DFT results

At the HSE06 with independent particles level, LiCa3RuO6 (space group R-3c, rhombohedral) shows an Abbe value based on the HSE06 electronic structure of 7.7, an ε∞ (HSE06-IPA) of 4.46 and a linear absorption coefficient at a wavelength of 193 nm from HSE06 hybrid-functional bands of 34.36 per μm. At the HSE06 with independent particles level, MgCrO4 (space group Cmcm) shows an Abbe value based on the HSE06 electronic structure of 17.4, an ε∞ (HSE06-IPA) of 4.19 and a linear absorption coefficient at a wavelength of 193 nm from HSE06 hybrid-functional bands of 52.06 per μm. According to HSE06 with independent particles, ZnMo2O7 (space group P2_1, monoclinic) has an Abbe value based on the HSE06 electronic structure of 25.0, an ε∞ (HSE06-IPA) of 3.38 and a linear absorption coefficient at a wavelength of 193 nm from HSE06 hybrid-functional bands of 70.01 per μm. According to HSE06 with independent particles, La3AlO6 (space group Cmc2_1, orthorhombic) has an Abbe value based on the HSE06 electronic structure of 46.7 and an ε∞ (HSE06-IPA) of 3.54.